When polar o-HfO<sub>2</sub> co-doped on the cation sublattice with Lu (12.5%) and Nb (12.5%) (zero pressure, one Hf<sub>24</sub>Lu<sub>4</sub>Nb<sub>4</sub>O<sub>64</sub> SQS) is calculated with HSE06 on r2SCAN+rVV10 geometries (remark: not checked against measurements), the calculated energy gap (counting any defect levels) is 4.51 eV.
We ran r2SCAN on an O atom (neighbours Ga at 1.98 Å (which has 5 O), Zn at 2.03 Å (4 O), Zn at 2.07 Å (4 O), In at 2.17 Å (6 O); 2.48 Å from the defect) at interstitial H (charge 0; as H on metal; nearest metals Zn at 1.7 Å, Zn at 1.7 Å, Ga at 3.0 Å, Zn at 3.3 Å and In at 3.4 Å) in low-density non-crystalline InGaZnO<sub>4</sub> (mass density 5.53 g/cm³) (remark: a learned potential made the glass; the structure isn't a minimum in HSE06; this form is never the stable one in HSE06) and found that its s contribution to the local spin moment in the PAW sphere is 0.005 electrons and its spin-up minus spin-down p occupancy of the atom's PAW sphere is 0.093 electrons.
We ran r2SCAN on the (10-12)[1-210] symmetric tilt grain boundary in hcp Ru (extension normal to the interface at 0 K, in-plane cell vectors frozen, 32-site bicrystal, minimum width 2.7 Å, interfaces 13 Å apart, 450 eV kinetic energy cutoff, strain relative to the solute-free bicrystal length, tensile stress positive) (remark: not fully relaxed) and found that its normal stress σ<sub>n</sub> (ε = 13.5%) is 22.0 GPa and its normal stress σ<sub>n</sub> (ε = 15%) is 25.6 GPa.
We ran ωB97X-D3(BJ) on gaseous RuFCl3⁻ (quartet, anion of: trichlorofluororuthenium) and found that its interatomic distance d(Ru-F) is 1.886 Å, its shortest center-to-ligand Ru-Cl distance is 2.269 Å, its longest centre–ligand distance r<sub>max</sub>(Ru–Cl) is 2.288 Å, its smallest angle between two Ru–Cl bonds at the same Ru atom is 91 °, its maximum bond angle θ(Cl-Ru-Cl) is 178 ° and its θ<sub>min</sub>(Cl–Ru–F) is 89 °.
We ran r2SCAN-D4/SMD//B3LYP-D4 with no outer waters on the aqueous conversion of [WF6(H2O)] (capped trigonal prismatic, singlet) to [WF6] (octahedral, singlet) (balanced by liquid water) (remark: not checked against measurements) and found that its standard Gibbs energy change (ΔG°, 25 °C) is -3.5 kJ mol⁻¹.
When the recoil ejection of Si(NH2) from the surface of Si(100)-(2×1), with one NH2 and one H on each dimer, and every NH2 on the same side of the row (8.5 eV center-of-mass recoil of Si(NH<sub>2</sub>) along the outward normal, with its Si atom 2.25 Å below the highest atom and 3 Si-Si bonds to the substrate, cell area 1.18 nm², T = 0 K, one trajectory) is calculated with r2SCAN molecular dynamics, the F<sub>restoring</sub> on Si(NH<sub>2</sub>) at t = 8.71 fs is 3.46 eV/Å, the F<sub>restoring</sub> on Si(NH<sub>2</sub>) at t = 17.71 fs is 4.59 eV/Å, the F<sub>restoring</sub> on Si(NH<sub>2</sub>) at t = 29.71 fs is 3.12 eV/Å, the F<sub>restoring</sub> on Si(NH<sub>2</sub>) at t = 44.71 fs is 0.92 eV/Å, the F<sub>restoring</sub> on Si(NH<sub>2</sub>) at t = 62.31 fs is 1.13 eV/Å and the F<sub>restoring</sub> on Si(NH<sub>2</sub>) at t = 82.21 fs is 1.01 eV/Å.
When an isolated system of one neutral vanadium atom and one neutral palladium atom (lowest state found, impact parameter b = 0, vs. E<sub>cm</sub>) is calculated with scalar-relativistic CCSD(T) (remark: not checked against measurements), the r<sub>min</sub> at 10 eV is 1.453 Å, the r<sub>min</sub> at 30 eV is 1.262 Å, the r<sub>min</sub> at 100 eV is 1.026 Å, the r<sub>min</sub> at 300 eV is 0.808 Å, the r<sub>min</sub> at 1000 eV is 0.598 Å and the r<sub>min</sub> at 3000 eV is 0.4143 Å.
We ran r2SCAN on O_i defect in amorphous In-Ga-Zn oxide, cation ratio In:Ga:Zn = 3:1:1 (at a site where it rests at charge 0 as a peroxide ion, with O bonded to Ga at 1.95 Å, Zn at 2.14 Å, In at 2.30 Å, and O bonded to Zn at 2.09 Å, In at 2.26 Å, In at 2.43 Å) (remark: a learned potential made the glass; not checked against measurements, and a related check on crystals missed; a single hole may be bound too weakly; one site in one model; includes a lasting rearrangement of the glass) and found that its effective correlation energy U is -0.64 eV.